First-principles data

formula & symmetry & system & theory & strain energy E_s [meV per atom] & mean in-plane stress σ_∥ (positive = tensile) [GPa] \\
\hline
F6 Na1 Rh1 Sr1 & P312 & +1.6% biaxial strain parallel to (0001) & GGA-PBEsol & 1.398 & 0.948 \\